{"formula": "WN", "sg": "Pm-3m", "case": "+2% biaxial strain in the (001) plane", "xc": "DFT-r2SCAN", "density of states within about 0.2 eV of the Fermi level [states/eV per atom]": 0.272, "Drude plasma energy (mean over directions) [eV]": 5.346, "Drude plasma energy (in the basal plane) [eV]": 5.373, "Drude plasma energy (along c) [eV]": 5.293, "resistivity times mean free path, ρλ (mean over directions) [10⁻¹⁶ Ω m²]": 12.08, "resistivity times mean free path, ρλ (in the basal plane) [10⁻¹⁶ Ω m²]": 12.05}
{"formula": "YAuAgIn", "sg": "F-43m, no. 216", "xc": "DFT-PBEsol", "density of states within about 0.2 eV of the Fermi level [states/eV per atom]": 0.364, "mean Fermi velocity [10⁵ m/s]": 7.479, "shear modulus (Hill average) [GPa]": 27.83, "Young's modulus (Hill average) [GPa]": 76.33, "elastic constant C11 [GPa]": 116.7, "elastic constant C12 [GPa]": 90.14}
{"formula": "Li2O", "sg": "P42/mnm", "xc": "TASK", "theoretical smallest direct gap [eV]": 5.691}
{"formula": "ordered Sc0.25Ga0.25Al0.5N", "sg": "P2/m, no. 10", "xc": "DFT-PBEsol", "formation energy [eV/atom]": -1.21}
{"formula": "Ba2LaNbO6", "sg": "R-3, no. 148", "case": "(0001) plane strained biaxially by -1.6%", "xc": "HISS+SOC", "theoretical band gap [eV]": 5.46}
{"formula": "LiHg2TlSe2S2", "sg": "C2, no. 5", "xc": "DFT-r2SCAN", "lowest optical phonon at the zone centre (negative if imaginary) [cm⁻¹]": 26.59}
{"formula": "ZrTa2C", "sg": "Cmmm, no. 65", "xc": "DFT-r2SCAN", "lattice constant a [Å]": 4.835, "lattice constant b [Å]": 8.730, "lattice constant c [Å]": 3.082, "density [g/cm³]": 11.87, "mean distance to the nearest neighbour [Å]": 2.211}
{"formula": "MgCdS2", "sg": "R-3m", "xc": "DFT-r2SCAN", "lowest optical phonon at the zone centre (negative if imaginary) [cm⁻¹]": 62.03}
{"formula": "ordered Mg0.2Cd0.8S0.4Se0.6", "sg": "Imm2, no. 44", "case": "(001) plane strained biaxially by -1.5%", "xc": "DFT-PBEsol", "remark": "without LO-TO splitting", "highest zone-center phonon frequency [cm-1]": 334}
{"formula": "MnS2", "sg": "R-3m", "xc": "r2SCAN+rVV10+SOC", "largest spin moment on one atom [μB]": 3.155, "largest orbital moment on one atom, in size [μB]": 0.001, "experimental value": "MnS2 (pyrite, Pa-3): ordered moment 5 μB (for Mn)"}
{"formula": "BaAl", "sg": "Cmcm, no. 63", "xc": "DFT-r2SCAN", "density of states within about 0.2 eV of the Fermi level [states/eV per atom]": 1.159, "mean Fermi velocity [10⁵ m/s]": 2.825}
{"formula": "SnBi3", "sg": "R-3m, no. 166", "xc": "r2SCAN+rVV10", "remark": "doubtful: it includes the strain energy of another functional's geometry", "formation energy [eV/atom]": 0.07}
{"formula": "ZnO", "sg": "F-43m", "case": "+2.4% uniaxial strain along [001]", "xc": "Tersoff (force field)", "lowest optical phonon at the zone centre (negative if imaginary) [cm⁻¹]": 608.9}
{"formula": "PtMn", "sg": "P4/mmm, no. 123", "case": "(110) plane strained biaxially by +0.75%", "xc": "DFT-r2SCAN", "net magnetic moment [μB/atom]": 0.00}
{"formula": "AgBC4N4", "sg": "P-43m", "case": "+2.25% uniaxial strain along [111], other dimensions held", "xc": "DFT-r2SCAN", "mean distance to the nearest neighbour [Å]": 1.306, "shortest distance from N to its first shell of neighbours [Å]": 1.152, "longest distance from N to its first shell of neighbours [Å]": 1.152}
{"formula": "CuPt4", "sg": "I4/m, no. 87", "case": "(001) plane strained biaxially by +1.6%", "xc": "DFT-r2SCAN", "remark": "without LO-TO splitting", "highest zone-center phonon frequency [cm-1]": 179}
{"formula": "CuSn2", "sg": "Fm-3m", "xc": "DFT-PBEsol", "remark": "doubtful", "density of states within about 0.2 eV of the Fermi level [states/eV per atom]": 0.478, "mean Fermi velocity [10⁵ m/s]": 10.98}
{"formula": "AlB2N3", "sg": "P3m1, no. 156", "case": "external pressure of 4.5 GPa", "xc": "AM05", "volume [Å³/atom]": 7.2}
{"formula": "In2GeO", "sg": "R-3m, no. 166", "xc": "MACE-MPA-0 (machine-learned potential)", "formation energy [eV/atom]": -0.57}
{"formula": "Zr2VC2N", "sg": "I4/mmm, no. 139", "xc": "BEEF-vdW", "net magnetic moment [μB/atom]": 0.20}
{"formula": "LiSO3F", "sg": "C2/m, no. 12", "case": "biaxially strained by +1.5% in the (001) plane, cell otherwise fixed", "xc": "PBEsol+D3", "theoretical band gap [eV]": 6.11}
{"formula": "Ag2CuSbTe4", "sg": "I-42m, no. 121", "xc": "HISS", "volume [Å³/atom]": 31.3}
{"formula": "MoNi", "sg": "Pmma, no. 51", "xc": "DFT (LDA)", "remark": "doubtful", "mean Fermi velocity [10⁵ m/s]": 3.348}
{"formula": "Au5Cu4", "sg": "I4/mmm, no. 139", "xc": "SG4", "density of states within about 0.2 eV of the Fermi level [states/eV per atom]": 0.269}